silver indium diselenide (AgInSe₂) (#156), (011̄1) surface plane
functional: r2SCAN+rVV10
specific surface energy: 0.38 J m-2

BeB₄O₈H₂ (#4)
functional: r²SCAN
net magnetization: 0.00 μ_B/atom

In₂AgY₂ (#12)
functional: r²SCAN
mass density: 6.71 g/cm^3
formation energy ΔEcp relative to the most competing phases: 33 meV/atom
atomisation energy per atom: 3.70 eV/atom
N(EF): 0.58 per eV per atom

Pd₅CoSi₂ (#2)
functional: r²SCAN
mass density: 9.49 g/cm^3
formation energy ΔEcp relative to the most competing phases: 94 meV/atom
atomisation energy per atom: 4.79 eV/atom
N(EF): 0.33 per eV per atom

PtCu₂Si (#59)
functional: r²SCAN
E_form: -0.29 eV/atom

Os₃U₂Si (#194)
functional: r²SCAN
mass density: 17.58 g/cm^3
formation energy ΔEcp relative to the most competing phases: -20 meV/atom
atomisation energy per atom: 7.08 eV/atom
N(EF): 1.00 per eV per atom

TiZr₂InN₅ (#8)
functional: r²SCAN
E_form: -1.31 eV/atom

SnScSbS₅ (#11)
functional: HSE06+D3
net magnetization: 0.00 μ_B/atom

Sn2NbSiS6 (P-1)
functional: r2SCAN+rVV10
calculated E_gap: 0.10 eV

RuCrO₅ (#85)
functional: r2SCAN+rVV10
mass density: 4.94 g/cm^3
formation energy ΔEcp relative to the most competing phases: 15 meV/atom
atomisation energy per atom: 5.02 eV/atom

CrTa₃ (#223)
functional: r²SCAN
E_form: 0.08 eV/atom

Cd4As2IBr (I-42m)
functional: HSE
calculated Eg^dir: 1.42 eV
bandgap calculated with spin–orbit coupling (SOC): 1.33 eV

MnBeO₂ (#33)
functional: r2SCAN+U
bulk modulus B: 163 GPa

Ge₂B₂O₇ (#5)
functional: AFQMC on cohesion (against r2SCAN)
change in cohesive energy on going from DFT to auxiliary-field QMC: -0.02 eV/atom

Te₂O₄I (#2)
functional: G0W0 with the Bethe-Salpeter equation (from r2SCAN)
lowest zero-momentum exciton energy EX (G0W0/BSE): 2.70 eV

Au₅NiCaAs₃ (#1)
functional: r²SCAN
E_form: -0.26 eV/atom

AlScP₂ (#156)
functional: r2SCAN+rVV10
E_form: -1.15 eV/atom

CoSrO₂F (#4)
functional: HSE
calculated E_gap: 4.35 eV

Ag2NbO3 (C2/m)
functional: r²SCAN
average volume per atom: 15.1 Å3/atom

lithium fluoride (LiF) (#136)
functional: r²SCAN
mass density: 2.10 g/cm^3
atomisation energy per atom: 4.36 eV/atom
observed: LiF (Fm-3m): density = 2.63 g/cm³ (theoretical density), cohesive energy = 854.33 kJ/mol, or 4.4273 eV per atom (standard enthalpy of atomisation at 298 K)

Fe2OCl4 (C2/m)
functional: r2SCAN+U+rVV10
bulk modulus B: 24 GPa

ordered In₀.₇₅Ga₀.₂₅Sb (#121)
functional: r2SCAN+rVV10
shear modulus G: 25 GPa
Young's modulus E: 64 GPa

Pd₅NiTe (#123)
functional: r²SCAN
E_form: -0.13 eV/atom

GaIn₃Fe₂O₉ (#63)
functional: r2SCAN+U
shear modulus G: 77 GPa
Young's modulus E: 204 GPa